{"compound": "4H-carborundum", "space_group": "P6_3mc", "system": "nearest-neighbor Ti_Si–Cl_C pair, 4H polytype, charge 0, spin 1/2, on the quasi-cubic site of C and the quasi-cubic site of Si, about Cs symmetry, nucleus: Cl with 2 Si at 2.22 to 2.24 Å and 1 Ti at 2.41 Å, part of the defect, 2.41 Å from the atom with the most spin", "method": "DD-PBE0 on HSE06 geometries", "remark": "the ground state is unsure; the isotropic part lacks core polarization", "isotropic ³⁵Cl hyperfine coupling a [MHz]": -4.59, "axial ³⁵Cl hyperfine coupling b (A∥ = a + 2b) [MHz]": -0.63}